DFT results

* gaseous AlH2Br⁺, doublet, cation of: bromodihydridoaluminium: ωB97X-D3(BJ) highest Hirshfeld spin population among the hydrogen atoms 0.30, unpaired spin population on bromine from Hirshfeld analysis 0.54
* gaseous MoH2Cl2⁺, quartet, rearranged, cation of: dichlorodihydridomolybdenum: ωB97X-D3(BJ) (remark: a ground state's spin is unsure) highest Hirshfeld spin population among the hydrogen atoms 0.05, unpaired spin population on each chlorine from Hirshfeld analysis 0.16
* gaseous GeH3(NCO)⁻, doublet, anion of: (isocyanato)germane: ωB97X-D3(BJ) highest Hirshfeld spin population among the hydrogen atoms 0.14, Hirshfeld spin population on the isocyanato ligand 0.20
* gaseous SbH2Br⁺, doublet, rearranged, cation of: bromodihydridoantimony: ωB97X-D3(BJ) highest Hirshfeld spin population among the hydrogen atoms 0.02, unpaired spin population on bromine from Hirshfeld analysis 0.05
* gaseous SnH3Br⁻, doublet, anion of: bromotrihydridotin: ωB97X-D3(BJ) highest Hirshfeld spin population among the hydrogen atoms 0.14, unpaired spin population on bromine from Hirshfeld analysis 0.22